Calculated properties

[PBEsol + defect scattering theory] Al (#225), substitutional Au atom (AuAl): dρ_0/dc (c → 0) = 1.62 μΩ cm per at.%
[RPBE + defect scattering theory] Al3Sc (#221), substitutional Ar on the Al site (ArAl) (remark: not checked against measurements): dρ_0/dc (c → 0) = 24.4 μΩ cm per at.%
[LAK + defect scattering theory] RuSi (Pm-3m), interstitial B (remark: not checked against measurements; may not be converged with the cell's size): dρ_0/dc (c → 0) = 7.96 μΩ cm per at.%
[LAK + defect scattering theory] IrSi (#62), Ir antisite on the Si site (IrSi) (remark: not checked against measurements; the crystal distorts easily, so it may depend on the cell; only the initial slope, as a whole at.% may add far less; may depend on the cell's size; may not be converged with the cell's size): average residual resistivity per at.% over crystal directions, dilute limit = 225 μΩ cm per at.%
[r2SCAN + defect scattering theory] NbSi2 (#180), substitutional Ni on the Nb site (NiNb) (remark: not checked against measurements): average residual resistivity per at.% over crystal directions, dilute limit = 89.5 μΩ cm per at.%, specific residual resistivity along the a axis (dilute limit) = 107 μΩ cm per at.%, specific residual resistivity along the c axis (dilute limit) = 53.4 μΩ cm per at.%
[PBEsol + defect scattering theory] Al3Lu (#221), native Al interstitial (Al_i) (remark: not checked against measurements; another form has nearly the same energy): dρ_0/dc (c → 0) = 12.7 μΩ cm per at.%
[RPBE + defect scattering theory] Al3Nb (#139), substitutional Cu on the Al site (CuAl), Al(4d) site in the D0_22 phase (remark: not checked against measurements; only the initial slope, as a whole at.% may add far less): average residual resistivity per at.% over crystal directions, dilute limit = 64.1 μΩ cm per at.%
[PBEsol + defect scattering theory] NiSi2 (#225), substitutional Pt on the Si site (PtSi) (remark: not checked against measurements; the real crystal may never be dilute in its defects): dρ_0/dc (c → 0) = 14.1 μΩ cm per at.%